Calculated properties

## FePt₄Ni₃ (I4/mmm), (100) facet, 9.5 Å film
DFT-HSE06 results
remark: doubtful: it includes the strain energy of another functional's geometry
surface energy: 1.99 J/m²

## BaAu₂GeTe₄ (I222), (010) facet, 15.9 Å film
PBEsol+D3(BJ) results
remark: doubtful: it includes the strain energy of another functional's geometry
surface energy: 0.48 J/m²

## TiTaAl (P6₃/mmc), (10-10) facet, 7.9 Å film
HSE12 results
remark: doubtful: it includes the strain energy of another functional's geometry
surface energy: 2.75 J/m²

## MgPd₅Al₄ (P4/mmm), (101) facet, 8.9 Å film
r2SCAN+SOC results
remark: doubtful: it includes the strain energy of another functional's geometry
surface energy: 1.82 J/m²

## InAlPSb (P3m1), (11-20) facet, 8.5 Å film
DFT-PBEsol results
surface energy: 0.43 J/m²

## V₄Pt₅Au (P4/mmm), (110) facet, 7.6 Å film
vdW-DF3-opt2 results
remark: doubtful: it includes the strain energy of another functional's geometry
surface energy: 2.68 J/m²

## PdCu₂Sn₂ (P-6m2), (11-20) facet, 4.4 Å film
r2SCAN+SOC results
surface energy: 0.71 J/m²

## WMoGe₂Si₂ (P4/mmm), (110) facet, 4.6 Å film
DFT-r2SCAN results
surface energy: 2.03 J/m²

## RhPt2Pd8 (C2/m), (001) surface, 17.7 Å film
DFT-HSE06 results
remark: doubtful: it includes the strain energy of another functional's geometry
surface energy: 1.83 J/m²

## PtCu₃ (R-3m), (11-20) facet, 6.6 Å film
DFT-PBEsol results
surface energy: 2.02 J/m²

## InAlBP₃ (Pmn2₁), (100) facet, 11.1 Å film
HISS results
remark: doubtful: it includes the strain energy of another functional's geometry
surface energy: 0.67 J/m²

## AuAsO₄ (I-4), (100) facet, 6.0 Å film
DFT-PBEsol results
surface energy: 0.33 J/m²